First-principles data

[DFT (r2SCAN)] Co at the Σ5 (001) twist grain boundary in fcc Cu, substituting for Cu 2.8 Å from the boundary plane, one solute atom per 0.64 nm² (remark: this method missed its lab check): segregation energy relative to a substitutional site in bulk Cu (negative = favorable segregation) = 0.00 eV